Within a mean-field microkinetic model on r2SCAN+rVV10//rev-vdW-DF2 (worse than guessing on published processes), thermal ALD of ruthenium on the (0001) face of ruthenium by successive exposures to [Ru(η⁴-C(CH2)3)(CO)3], CH3CH2I and H2 (doses: 10 Pa for 2 s then 100 Pa for 10 s then 100 Pa for 10 s, with 5 s purges, tmm: trimethylenemethane) (remark: this model missed its lab check; the model has no sink for the precursor's carbon, so any that stays limits growth; no sign that the precursor is stable) is found to have an upper bound of the ALD temperature window, 50–400 °C scan of 400 °C.